Simulation summary

Compound; Symmetry; System; Functional; Remark; Result
wurtzite AlN; P63mc; O on N's site next to O on N's site, charge -1, spin 1/2, about C1 symmetry, nucleus: Al with 1 O at 1.80 Å, 2 N at 1.90 to 1.91 Å and 1 Al at 2.54 Å, 2.9 Å from the atom with the most spin; DD-PBE0 on HSE06 geometries; this charge is never the stable one; "quadrupole coupling eQVzz/h of ²⁷Al -3.44 MHz; net spin on the atom (in its Voronoi cell) 0.162 electrons"
alpha-Al2O3; R-3c; Ru on Al's site, charge 0, spin 1/2, about C3 symmetry, nucleus: Al with 6 O at 1.85 to 1.99 Å, 3.54 Å from the atom with the most spin, mean of 3 alike; HSE06; -; "quadrupole coupling eQVzz/h of ²⁷Al -3.21 MHz; field-gradient asymmetry η 0.72; net spin on the atom (in its Voronoi cell) 0.001 electrons; net p spin on the atom (in its PAW sphere) 0.001 electrons"
beta-silicon nitride; -; complex formed by a Mg-on-Si substitution and an Al-on-Si substitution, charge 0, spin 1/2, about C1 symmetry, nucleus: Al with 4 N at 1.79 to 1.96 Å, part of the defect, 4.65 Å from the atom with the most spin; r2SCAN on HSE06 geometries; -; "quadrupole coupling eQVzz/h of ²⁷Al 9.93 MHz; net spin on the atom (in its Voronoi cell) -0.001 electrons"
cubic diamond (carbon); -; complex formed by a substitutional N impurity and a substitutional Al impurity, charge +1, spin 1/2, about Cs symmetry, nucleus: Al with 1 N at 1.76 Å and 3 C at 1.76 to 1.80 Å, part of the defect, 1.79 Å from the atom with the most spin; PBEsol on HSE06 geometries; probably depends on the cell's size; "quadrupole coupling eQVzz/h of ²⁷Al -15.2 MHz; net spin on the atom (in its Voronoi cell) 0.043 electrons"
beta-gallium(III) oxide; C2/m; complex formed by a Be-on-Ga substitution and an Al-on-Ga substitution, charge +1, spin 1, on the Ga site with 4 O at a mean 1.84 Å and the Ga site with 6 O at a mean 2.00 Å, about C1 symmetry, nucleus: Al with 6 O at 1.89 to 2.00 Å, part of the defect, 4.58 Å from the atom with the most spin; HSE06; -; "quadrupole coupling eQVzz/h of ²⁷Al 2.35 MHz; field-gradient asymmetry η 0.36; net spin on the atom (in its Voronoi cell) 0.000 electrons"
monoclinic hafnia; -; complex formed by an In-on-Hf substitution and an Al-on-Hf substitution, charge -1, spin 1/2, about C1 symmetry, nucleus: Al with 6 O at 1.84 to 2.18 Å, part of the defect, 1.87 Å from the atom with the most spin; PBEsol on HSE06 geometries; this charge is never the stable one; "quadrupole coupling eQVzz/h of ²⁷Al -4.54 MHz; net spin on the atom (in its Voronoi cell) -0.004 electrons"
HfZrO4; Pc; Al on Hf's site next to Ti on Hf's site, polar orthorhombic phase, Hf and Zr in alternate (001) planes, charge 0, spin 1/2, about C1 symmetry, nucleus: Al with 6 O at 1.87 to 2.02 Å, part of the defect, 1.87 Å from the atom with the most spin; HSE06; a lower, rearranged state exists; "quadrupole coupling eQVzz/h of ²⁷Al -5.17 MHz; field-gradient asymmetry η 0.64; net spin on the atom (in its Voronoi cell) -0.010 electrons; net s spin on the atom (in its PAW sphere) -0.004 electrons; net p spin on the atom (in its PAW sphere) -0.005 electrons; net d spin on the atom (in its PAW sphere) -0.001 electrons"
quartz (silicon dioxide); P3₂21; complex formed by a S-on-O substitution and an Al-on-Si substitution, charge 0, spin 1/2, about C1 symmetry, nucleus: Al with 3 O at 1.69 to 1.71 Å and 1 S at 2.33 Å, part of the defect, 2.33 Å from the atom with the most spin; DD-PBE0 on HSE06 geometries; -; "quadrupole coupling eQVzz/h of ²⁷Al 20.5 MHz; net spin on the atom (in its Voronoi cell) -0.006 electrons"
alpha-quartz GeO2; P3121; Al on Ge's site next to P on Ge's site, charge +1, spin 1/2, about C1 symmetry, nucleus: Al with 4 O at 1.69 to 1.85 Å, part of the defect, 1.85 Å from the atom with the most spin; PBEsol on HSE06 geometries; "HSE06, which gave the structure, may spread the hole too far; the sign means little, as η is near 1"; quadrupole coupling eQVzz/h of ²⁷Al -11.5 MHz
rutile stannic oxide; -; complex formed by a Ta-on-Sn substitution and an Al-on-Sn substitution, charge +1, spin 1/2, about Cs symmetry, nucleus: Al with 6 O at 1.91 to 2.11 Å, part of the defect, 2.03 Å from the atom with the most spin; r2SCAN on HSE06 geometries; -; "quadrupole coupling eQVzz/h of ²⁷Al 4.62 MHz; net spin on the atom (in its Voronoi cell) -0.009 electrons"